{"formula": "Sr2GaSbO6", "sg": "I4/m", "case": "W on Sb's site, in the growth that favours it most", "xc": "r²SCAN with HSE06 band edges", "remark": "further charges may be stable", "E_form at the VBM (q = +1) [eV]": -2.79, "E_form at the VBM (q = 0) [eV]": 0.43}